Compound	System	Theory	Remark	Result
RuF* -> Ru* + F* on RuAl(110) terminated by both Al and Ru	-	r2SCAN+rVV10//rev-vdW-DF2	this method puts whole depositions too far uphill; the slab's lower magnetic state isn't used	reaction energy at infinite separation of the adsorbed species 0.26 eV
the reaction Al(C2H5)2(acac)* → Al(C2H5)(acac)* + C2H5* on Al/Cu-terminated η2-CuAl(001) (axes b < c < a)	acac: acetylacetonate	rev-vdW-DF2	this method puts whole depositions too far uphill	reaction energy at infinite separation of the adsorbed species -0.60 eV
CHCHCCHCHCHCC* → CHCHCCCHCHCC* + H* on Rh(100)	-	RPBE//rev-vdW-DF2	not checked against measurements	reaction energy at infinite separation of the adsorbed species 0.16 eV
elementary step Ir(CF3C(O)CC(CF3)O)(CO)2* → Ir(CO)2* + CF3C(O)CC(CF3)O* over the Ir(100) slab	-	r2SCAN+rVV10//rev-vdW-DF2	this method puts whole depositions too far uphill	reaction energy at infinite separation of the adsorbed species -0.61 eV
elementary step N2H4* → NH2NH* + H* on NH-covered Ru(10-15) with 8.9 preadsorbed NH per nm²	1.35 nm² surface supercell	r2SCAN+rVV10//rev-vdW-DF2	not checked against measurements	reaction energy at infinite separation of the adsorbed species -0.15 eV
(2×1) Ge(100) with H on every dimer atom, one each	etch step (*Ge)GeBr3 + Br(g) → *Ge• + GeBr4(g) (Br• breaking the last Ge-Ge back bond; once the site has reacted with 2 HBr), surface unit cell of 1.28 nm²	r2SCAN+rVV10	not checked against measurements; a structure isn't fully relaxed; without the halogen atom's spin-orbit coupling	reaction energy ΔE = E(separated products) − E(separated reactants) -0.97 eV
AlH2(CH2CHCH2)(ads) → AlH2(ads) + CH2CHCH2(ads) on NiAl(100) with Al termination	-	r2SCAN+rVV10//rev-vdW-DF2	this method puts whole depositions too far uphill	reaction energy at infinite separation of the adsorbed species -0.40 eV
reaction Pt(MeCp)(CH3)3* + O* → Pt(CH3)3* + cyclo[C(CH3)(O)CHCHCHCH]* on Pt(111)	-	RPBE//rev-vdW-DF2	this method puts whole depositions too far uphill	reaction energy at infinite separation of the adsorbed species -1.69 eV
amorphous As2Se3	reaction As-Se + NH3 → As-NH2 + H-Se of one molecule with one As-Se bond, mean over 3 typical bonds	r2SCAN on r2SCAN+rVV10 geometries	the same calculation in r2SCAN+rVV10 missed its lab check on reaction energies; a learned potential made the glass; at some sites the attacked bond doesn't fully break	net reaction energy E_rxn (reference: molecule in vacuum and empty glass matrix, negative values favorable) 1.42 eV
β-Si3N4(0001) with 6.0 NH2 and 6.0 NH per nm²	etch step (*N)2(*NH)SiCl + HCl(g) + H2O(g) → (*N)(*NH)SiCl2 + *NH + H2O(g) (HCl breaking the Si-N back bond (to *N), with H2O as the proton's relay), 1.50 nm² cell	rev-vdW-DF2//r2SCAN+rVV10	not checked against measurements	reaction energy ΔEr (free reactants → free products) 1.81 eV; net energy change from separated reactants to separated products at the best site located 0.75 eV; reaction energy before product desorption (relative to isolated reactants) 1.35 eV
bare Si0.5Ge0.5(100) in the p(2×2) buckled-dimer reconstruction	etch step (*Ge)(*GeCl)(*Si)SiCl → (*Ge)(*Si)SiCl2 + *Ge (Cl moving from its neighbour; once the site has reacted with 1 Cl2), 1.22 nm² supercell	rev-vdW-DF2//r2SCAN+rVV10	not checked against measurements; one random arrangement of the alloy	reaction energy 0.92 eV
reaction Al(CH3CH(CH2)CH3)Cl2* → Al(CH3CH(CH2)CH3)Cl* + Cl* on Al-terminated D023-ZrAl3(110)	-	rev-vdW-DF2	this method puts whole depositions too far uphill	reaction energy at infinite separation of the adsorbed species -0.01 eV
elementary step Al(N(CH3)2)Cl2* → N(CH3)2* + AlCl2* on Ni2Al3(10-11) with Al termination	-	RPBE//rev-vdW-DF2	this method puts whole depositions too far uphill	reaction energy at infinite separation of the adsorbed species 0.13 eV
the reaction cyclo[CCH(O)CHCHCH]* + O* → cyclo[C(O)CCHCHCH]* + OH* on Cu(111)	-	RPBE//rev-vdW-DF2	not checked against measurements	reaction energy at infinite separation of the adsorbed species -0.48 eV
TiN(100) surface without adsorbates	reaction SiH2Cl2 → SiH2Cl* + Cl* (dissociative adsorption), surface cell area 1.16 nm²	rev-vdW-DF2//r2SCAN+rVV10	not checked against measurements; its electronic state is in doubt	reaction energy ΔE, separated reactants → product -1.37 eV; E(product, best site found) − E(separated reactants) -1.61 eV
reaction Hf(N(CH3)2)CpN* + H* → HfCpN* + HN(CH3)2* on Hf/N-terminated HfN(100)	-	optB88-vdW//rev-vdW-DF2	this method puts whole depositions too far uphill	reaction energy at infinite separation of the adsorbed species 1.49 eV
the reaction SiH3Cl* → SiH2Cl* + H* on Ni/Si-terminated NiSi(111) precovered with 1.7 CH2CHCH2 per nm²	1.16 nm² cell	r2SCAN+rVV10//rev-vdW-DF2	not checked against measurements	reaction energy at infinite separation of the adsorbed species -1.21 eV
InGaZnO4 glass	reaction Zn-O + H2S → Zn-SH + H-O of one molecule with one Zn-O bond, mean value for 3 representative bonds	r2SCAN+rVV10	this method missed its lab check on reaction energies; a learned potential made the glass; the search is unsure in glasses with a metal; many such bonds gave no path; at some sites it includes a lasting rearrangement of the glass	net reaction energy E_rxn (reference: molecule in vacuum and empty glass matrix, negative values favorable) 1.45 eV
densified amorphous SiO2 network	reaction Si-O + H2 → Si-H + H-O of one molecule with one Si-O bond, for one representative 1.62 Å Si–O bond, attacked Si coordinated by 4 O, leaving O by 2 Si, Si–O–Si angle 137°	r2SCAN on r2SCAN+rVV10 geometries	the same calculation in r2SCAN+rVV10 missed its lab check on reaction energies; the glass is a bond-switching model	net reaction energy E_rxn (reference: molecule in vacuum and empty glass matrix, negative values favorable) 2.17 eV
SiH2Br2* → SiH2Br* + Br* on Mo(111)	-	rev-vdW-DF2	not checked against measurements	reaction energy at infinite separation of the adsorbed species -2.92 eV
the reaction Si3H8* + Br* → SiH3SiH2SiH2* + HBr* on Si-terminated tetragonal WSi2(112) precovered with 6.4 Br per nm²	1.24 nm² cell	rev-vdW-DF2	not checked against measurements; the surface itself rearranges; the layer rearranges into a higher form than its reference, and a lower one may exist; the layer rearranges into a lower form than its reference; the layer has a lower arrangement that the search missed	reaction energy at infinite separation of the adsorbed species 1.37 eV
the reaction SiHN(CH3)2* → N(CH3)2* + SiH* on Co/Si-terminated CoSi2(110)	-	rev-vdW-DF2	not checked against measurements	reaction energy at infinite separation of the adsorbed species -0.65 eV
anatase TiO2(001) surface hydroxylated with 4.7 singly coordinated (terminal) OH per nm²	reaction O-Ti(NMe2)3* + O3 → O-Ti(NMe2)2(NMeCH2-OOOH)* (oxidant's insertion; following O-H* + Ti(NMe2)4 → O-Ti(NMe2)3* + HNMe2; the grafted Ti is bonded to one O of the surface), surface cell area 1.28 nm²	r2SCAN+rVV10	not checked against measurements; the starting surface has a lower form	reaction energy ΔE, separated reactants → product -2.54 eV
hydroxylated HfO2(-111) (monoclinic) with 2.3 terminal OH, 2.3 bridging OH and 2.3 H2O per square nanometre	reaction O-H* + MgCp2 → O-Mg(C5H5)* + CpH (first ligand exchange), surface cell area 1.31 nm²	HSE06-D3(BJ)//r2SCAN+rVV10	not checked against measurements	net reaction energy including product desorption, from separated reactants to separated products -1.57 eV; energy of the adsorbed products relative to the separated reactants, before desorption -1.84 eV; desorption energy E_des (gaseous product) 0.28 eV